{"formula": "Zr4VMo5Ir2", "sg": "Amm2", "case": "+1.2% shear strain between [100] and [001]", "xc": "PBEsol", "density of states within about 0.4 eV of the Fermi level [states/eV per atom]": 0.820, "energy relative to the unstrained cell [meV/atom]": 0.504, "shear stress [GPa]": 0.786}
{"formula": "HgPbSe6Sn4", "sg": "P2/m, no. 10", "xc": "optB88-vdW", "density of states within about 0.4 eV of the Fermi level [states/eV per atom]": 0.149}
{"formula": "ordered SnS1.5Te0.25Se0.25", "sg": "Pm, no. 6", "xc": "rev-vdW-DF2", "density of states within about 0.4 eV of the Fermi level [states/eV per atom]": 0.306}
{"formula": "ordered TiVSi2As1.5P0.5", "sg": "I4mm, no. 107", "xc": "MS1", "density of states within about 0.4 eV of the Fermi level [states/eV per atom]": 0.339}
{"formula": "AgFe2Ga3", "sg": "P4/mmm, no. 123", "case": "spin-restricted", "xc": "PBEsol", "density of states within about 0.4 eV of the Fermi level [states/eV per atom]": 0.946, "energy relative to the ferromagnetic start [meV per Fe atom]": 8.95}
{"formula": "Sr9Cd4Bi9", "sg": "Pbam", "xc": "PBEsol", "density of states within about 0.4 eV of the Fermi level [states/eV per atom]": 0.275}
{"formula": "GeSc2Te", "sg": "P3m1, no. 156", "case": "P3m1 ordering, 38% unlike pairs", "xc": "r2SCAN", "density of states within about 0.4 eV of the Fermi level [states/eV per atom]": 0.356, "energy relative to the P63/mmc order [meV/atom]": 133.7}
{"formula": "SnGe3Pb10", "sg": "R3m", "xc": "r2SCAN", "density of states within about 0.4 eV of the Fermi level [states/eV per atom]": 0.256}
{"formula": "C10H6As4O4", "sg": "Fmmm, no. 69", "case": "+2.4% biaxial strain in (001), no Poisson relaxation", "xc": "rev-vdW-DF2", "density of states within about 0.4 eV of the Fermi level [states/eV per atom]": 0.057}
{"formula": "Ca3N6W2", "sg": "I4/mmm, no. 139", "case": "biaxially strained by -1% in the (001) plane", "xc": "PBEsol", "density of states within about 0.4 eV of the Fermi level [states/eV per atom]": 0.101, "energy relative to the unstrained cell [meV/atom]": 3.146, "mean in-plane stress, positive in tension [GPa]": -3.598}
{"formula": "As3InTi4", "sg": "P63/mmc, no. 194", "xc": "PBEsol", "density of states within about 0.4 eV of the Fermi level [states/eV per atom]": 0.616}
{"formula": "AgCu2La8", "sg": "C2/m, no. 12", "xc": "TPSS", "density of states within about 0.4 eV of the Fermi level [states/eV per atom]": 1.134}
{"formula": "B4Ni7Pt", "sg": "Cmm2, no. 35", "xc": "PBEsol", "density of states within about 0.4 eV of the Fermi level [states/eV per atom]": 0.637, "shear modulus (Hill average) [GPa]": 91.55, "Young's modulus (Hill average) [GPa]": 247.7, "Poisson's ratio (Hill average)": 0.352, "longitudinal speed of sound in a polycrystal [km/s]": 6.339, "transverse speed of sound in a polycrystal [km/s]": 3.025}
{"formula": "Ruddlesden–Popper O7Sr3V2", "case": "+3.6% uniaxial strain parallel to [100]", "xc": "WC", "density of states within about 0.4 eV of the Fermi level [states/eV per atom]": 0.381, "spin polarisation near the Fermi level [%]": 36.37, "largest spin moment on one atom [μB]": 0.581}
{"formula": "In2Rh", "sg": "I4/mcm, no. 140", "xc": "LDA (VWN)+SOC", "density of states within about 0.4 eV of the Fermi level [states/eV per atom]": 0.516}
{"formula": "CuGa2In2O8Zn", "sg": "Pm, no. 6", "xc": "LDA", "density of states within about 0.4 eV of the Fermi level [states/eV per atom]": 0.179, "spin polarisation near the Fermi level [%]": -69.12, "largest spin moment on one atom [μB]": 0.578}